DFT results

According to PBEsol, tetragonal Ga$_2$CaSe$_4$ in I$\bar{4}$ has an E$_f$ of -0.94 eV/atom.

According to PBEsol, tetragonal Sn$_2$AuCu$_2$Pd in I4mm has an E$_f$ of -0.22 eV/atom.

According to PBE, rhombohedral Sn$_2$Cu$_3$Co$_3$ in R$\bar{3}$m has an E$_f$ of 0.12 eV/atom.

According to LDA, trigonal TiHf$_5$N$_6$ in P$\bar{3}$m1 (remark: doubtful: it includes the strain energy of another functional's geometry) has an E$_f$ of -2.09 eV/atom.

At the SevenNet-0 (machine-learned potential) level, cubic CuPbK$_2$Cl$_6$ in Fm$\bar{3}$m shows an E$_f$ of -1.33 eV/atom.

At the r2SCAN level, rhombohedral KCsH$_6$GeO$_6$ in R3 shows an E$_f$ of -1.42 eV/atom.

At the PBEsol level, rhombohedral Hg$_5$Cd$_2$Te$_7$ in R3m shows an E$_f$ of -0.21 eV/atom.

According to PBEsol, Co6Cu in P-3m1 has an E$_f$ of 0.03 eV/atom.

At the WC level, orthorhombic CdTlI$_3$ in Cmcm shows an E$_f$ of -0.81 eV/atom.

According to PBE, rhombohedral Hg$_4$CdSe$_5$ in R3m has an E$_f$ of -0.31 eV/atom.

At the PBE+U level, tetragonal Ni$_2$Rb$_3$F$_7$ in I4/mmm shows an E$_f$ of -2.70 eV/atom.

According to LDA, Sr2HfPbO6 in Amm2 has an E$_f$ of -2.88 eV/atom.